Simulation summary

Compound & Symmetry & System & Theory & Remark & Result \\
\hline
Mg$_{4}$Se$_{3}$S & P$\bar{4}$3m & - & HSE06 & - & elastic Debye temperature 281.7 K \\
francium potassium iodide FrKI$_{2}$ & R$\bar{3}$m & - & r2SCAN & - & volume 52.9 Å³/atom \\
silver cadmium tin selenide Ag$_{2}$CdSnSe$_{4}$ & I$\bar{4}$2m & bismuth dopant on a selenium site, on 1 of 20 sublattice sites & PBEsol & doubtful: the moment doesn't fit the electron count, so bands are partly filled on this k-mesh & theoretical gap between filled and empty levels 0.000 eV \\
Mg$_{2}$Zn$_{3}$STe$_{4}$ & R3m & (11$\bar{2}$0) surface plane, 6.4 Å thick film & LDA & - & electron affinity 3.41 eV \\
intermetallic LaNiFeAl$_{2}$ & P4/nmm & - & SevenNet-l3i5 (machine-learned potential) & - & volume 17.4 Å³/atom \\
intermetallic Pd$_{6}$AlIn & Fm$\bar{3}$m & - & optB88-vdW & - & density of states within about 0.4 eV of the Fermi level 0.766 states/eV per atom \\
lithium silver gallium selenide LiAgGa$_{2}$Se$_{4}$ & I$\bar{4}$ & neutral selenium antisite on the silver site, 32-site supercell & LDA & - & net spin moment of the cell 0.986 μB; largest spin moment on one atom 0.312 μB \\
Ti2Mo2S7Te & P3m1 & Bi substituting for Ti (3-fold site), 1 in 8 & rVV10 & - & substitution energy 4.11 eV \\
Sr2BiF2 & I4/mmm & (101) surface, 15.5 Å film & HSEsol & doubtful: it includes the strain energy of another functional's geometry & surface energy 0.60 J/m2 \\
intermetallic BaZnGa & P$\bar{6}$m2 & silicon dopant on a gallium site, on 1 of 8 sublattice sites & optB88-vdW & - & density of states within about 0.4 eV of the Fermi level 0.787 states/eV per atom \\
TaTiRu2Ni2Pt2 & Cmmm & - & PBEsol & - & density of states within about 0.4 eV of the Fermi level 0.818 states/eV per atom; energy of mixing from TaRuNiPt and TiRuNiPt in the Pmmm structure -2.939 meV/atom \\
Cr$_{2}$Ag$_{2}$SbS$_{6}$ & C2/m & - & r2SCAN & - & theoretical band gap 0.35 eV \\
NbMoS$_{2}$Se$_{2}$ & Imm2 & iodine dopant on a sulfur site (next to 3 Nb), dopant: I, 25% & HSE06 & - & density of states within about 0.4 eV of the Fermi level 0.210 states/eV per atom \\
lanthanum indium telluride La$_{4}$InTe$_{3}$ & I4/mmm & neutral indium interstitial, 32-site supercell & PBEsol & - & density of states within about 0.4 eV of the Fermi level 0.548 states/eV per atom \\
intermetallic NbW$_{4}$Mo$_{2}$ & Fmm2 & - & PET-OMAD-S (machine-learned potential) & - & lowest optical phonon at the zone centre (negative if imaginary) 49.14 cm⁻¹ \\
indium gallium arsenide InGaAs$_{2}$ & P$\bar{4}$m2 & neutral indium antisite on the gallium site, supercell size: 32 atoms, reference: pure elements & r2SCAN & - & formation energy 0.13 eV \\
rubidium potassium zinc germanide RbKZnGe & Amm2 & neutral zinc monovacancy, supercell size: 32 atoms, reference: pure elements & r²SCAN+rVV10 & - & formation energy 1.57 eV \\
ZnPS$_{3}$ & R$\bar{3}$ & atomically thin sheet, 1-layer-thick film & rev-vdW-DF2 & - & ionization energy 6.21 eV \\
HfCo4As2 & P42/mnm & (100) surface, 3.5 Å film & HSE06 & - & net magnetic moment 1.02 μB/atom \\
TiNb2Ru3 & P-3m1 & (11-20) surface, 8.8 Å film & HSE12 & doubtful & density of states within about 0.2 eV of the Fermi level 0.369 states/eV per atom \\
tantalum rhodium phosphide TaRhP & Pnma & antimony dopant on a phosphorus site, on 1 of 8 sublattice sites & r2SCAN & - & substitution energy 2.35 eV \\
zirconium cobalt phosphide ZrCo$_{2}$P$_{2}$ & Fmmm & - & PBEsol & doubtful: it relaxed to a cell whose proportions differ from the given one's by over 8% & volume 12.4 Å³/atom \\
Sc5Se4S & Immm & (010) surface, 8.0 Å film & r2SCAN & - & work function 2.84 eV \\
Ga$_{4}$S$_{3}$Te$_{3}$ & Cm & - & r²SCAN+D3(BJ) & - & formation energy -0.45 eV/atom \\
HfTaSe$_{2}$Te$_{2}$ & Cm & chromium dopant on a tantalum site, dopant: Cr, 25% & rVV10 & - & density of states within about 0.4 eV of the Fermi level 0.408 states/eV per atom; spin polarisation near the Fermi level 0.13 %; net spin moment of the cell 2.715 μB; largest spin moment on one atom 2.820 μB \\
PdAl3 & P21/m & - & PBEsol & - & density of states within about 0.4 eV of the Fermi level 0.277 states/eV per atom \\
sodium lithium zinc telluride NaLiZnTe$_{2}$ & P3m1 & (11$\bar{2}$0) surface plane, 13.3 Å thick film & LDA & doubtful: it includes the strain energy of another functional's geometry & surface energy 0.34 J/m2 \\
CoAsTe & P2$_{1}$3 & - & PBEsol & - & mean electron effective mass 1.37 m_e \\
In$_{4}$Al$_{3}$P$_{3}$As$_{4}$ & Cm & - & HSE06 & - & theoretical widest gap near the Fermi level 1.247 eV; theoretical gap between filled and empty levels 1.247 eV \\
In$_{2}$S$_{2}$Se & - & antimony dopant on a selenium site in a sheet, dopant: Sb, 25% & LAK & doubtful: the moment doesn't fit the electron count, so bands are partly filled on this k-mesh & net spin moment of the cell 0.778 μB; largest spin moment on one atom 0.188 μB \\
intermetallic W$_{2}$IrRh & P4/mmm & (110) surface plane, 5.8 Å thick film & r2SCAN & - & work function 4.66 eV \\
intermetallic Nb$_{3}$Bi & Pm$\bar{3}$n & aluminum dopant on a bismuth site, on 1 of 8 sublattice sites & r2SCAN & - & substitution energy -0.71 eV \\